DFT results

formula, space group, theory, result
Zr₂As, Pnma, r²SCAN, "plasma energy 2.54 eV; RMS Fermi velocity 2.58 ×10⁵ m/s; ρλ 21.1 ×10⁻¹⁶ Ω m²; ω_p,min 2.17 eV; highest plasma frequency ω_p in any direction 3.04 eV; ρλ along the most favorable axis 15.2 ×10⁻¹⁶ Ω m²"
BiIn4SnS8, R3m, r2SCAN+rVV10, "plasma energy 2.13 eV; RMS Fermi velocity 5.14 ×10⁵ m/s; ρλ 57.1 ×10⁻¹⁶ Ω m²; ω_p,min 1.75 eV; highest plasma frequency ω_p in any direction 2.74 eV; ρλ along the most favorable axis 37.6 ×10⁻¹⁶ Ω m²"
NbCu₂Zn, P4/mmm, r²SCAN, "plasma energy 7.32 eV; RMS Fermi velocity 6.83 ×10⁵ m/s; ρλ 6.76 ×10⁻¹⁶ Ω m²; ω_p,min 5.47 eV; highest plasma frequency ω_p in any direction 8.10 eV; ρλ along the most favorable axis 5.62 ×10⁻¹⁶ Ω m²"
CaIrAlSi₂, I-4m2, r²SCAN, "plasma energy 4.11 eV; RMS Fermi velocity 6.62 ×10⁵ m/s; ρλ 20.0 ×10⁻¹⁶ Ω m²; ω_p,min 3.18 eV; highest plasma frequency ω_p in any direction 4.50 eV; ρλ along the most favorable axis 16.9 ×10⁻¹⁶ Ω m²"
Sr₂AuGa₄Ge₃, P-4m2, r²SCAN, "plasma energy 4.51 eV; RMS Fermi velocity 7.26 ×10⁵ m/s; ρλ 20.3 ×10⁻¹⁶ Ω m²; ω_p,min 1.54 eV; highest plasma frequency ω_p in any direction 5.41 eV; ρλ along the most favorable axis 14.6 ×10⁻¹⁶ Ω m²"
BaSrPd₂Al₄, Amm2, r²SCAN, "plasma energy 3.84 eV; RMS Fermi velocity 5.68 ×10⁵ m/s; ρλ 20.0 ×10⁻¹⁶ Ω m²; ω_p,min 3.16 eV; highest plasma frequency ω_p in any direction 4.25 eV; ρλ along the most favorable axis 17.4 ×10⁻¹⁶ Ω m²"
Ti₃ZnAl₂, P4/mmm, r²SCAN, "plasma energy 4.11 eV; RMS Fermi velocity 4.61 ×10⁵ m/s; ρλ 14.2 ×10⁻¹⁶ Ω m²; ω_p,min 3.20 eV; highest plasma frequency ω_p in any direction 4.49 eV; ρλ along the most favorable axis 11.9 ×10⁻¹⁶ Ω m²"
CoPd₂Ag, R-3m, r²SCAN, "plasma energy 6.36 eV; RMS Fermi velocity 5.35 ×10⁵ m/s; ρλ 8.08 ×10⁻¹⁶ Ω m²; ω_p,min 5.52 eV; highest plasma frequency ω_p in any direction 6.75 eV; ρλ along the most favorable axis 6.68 ×10⁻¹⁶ Ω m²"
SrGa₄Al₃, P4/mmm, r²SCAN, "plasma energy 6.08 eV; RMS Fermi velocity 11.2 ×10⁵ m/s; ρλ 16.2 ×10⁻¹⁶ Ω m²; ω_p,min 2.87 eV; highest plasma frequency ω_p in any direction 7.17 eV; ρλ along the most favorable axis 12.1 ×10⁻¹⁶ Ω m²"
Nb₃Au₂, I4/mmm, r²SCAN, "plasma energy 5.72 eV; RMS Fermi velocity 6.30 ×10⁵ m/s; ρλ 10.3 ×10⁻¹⁶ Ω m²; ω_p,min 4.22 eV; highest plasma frequency ω_p in any direction 6.35 eV; ρλ along the most favorable axis 8.07 ×10⁻¹⁶ Ω m²"
Sr₂Ca₂Ni₃C₅, C2/m, r²SCAN, "plasma energy 1.56 eV; RMS Fermi velocity 2.60 ×10⁵ m/s; ρλ 59.0 ×10⁻¹⁶ Ω m²; ω_p,min 0.95 eV; highest plasma frequency ω_p in any direction 1.88 eV; ρλ along the most favorable axis 38.3 ×10⁻¹⁶ Ω m²"
ZrPdPtIn, F-43m, r²SCAN, plasma energy 4.67 eV; RMS Fermi velocity 5.09 ×10⁵ m/s; ρλ 12.0 ×10⁻¹⁶ Ω m²